- rhombohedral Tc2AcNaO6 (R32, rhombohedral): r2SCAN+rVV10 calculated density 7.39 g/cm^3, energy above the lowest-energy combination of other phases -24 meV atom⁻¹, atomisation energy per atom 5.88 eV atom⁻¹
- rhombohedral ScFeF6 (R-3, rhombohedral): DFT-r2SCAN calculated density 3.19 g/cm^3, energy above the lowest-energy combination of other phases 13 meV atom⁻¹, atomisation energy per atom 5.17 eV atom⁻¹
- FeNiBe2 (P4/mmm): DFT-r2SCAN maximum local magnetic moment 2.37 Bohr magnetons, volume magnetization μ0M 0.68 T, absolute value of the spin polarization at EF 39 %, energy change from FM to the most stable non-FM ordering 35 meV per magnetic atom
- hexagonal RuMn3Y2 (P63/mmc, hexagonal): DFT-r2SCAN maximum local magnetic moment 3.70 Bohr magnetons, volume magnetization μ0M 0.00 T, absolute value of the spin polarization at EF 0.0 %, energy change from FM to the most stable non-FM ordering -231 meV per magnetic atom
- orthorhombic ScHSe2 (Cmc21, orthorhombic): r2SCAN+D4 calculated energy gap 1.11 eV
- BaPtTeO6 (P312): DFT-HSE06 calculated energy gap 3.96 eV
- orthorhombic VBaN2I (C2221, orthorhombic): r2SCAN+rVV10 K0 37 GPa
- monoclinic CoAs2O4 (P21, monoclinic): r2SCAN+U calculated direct gap Eg^dir 3.44 eV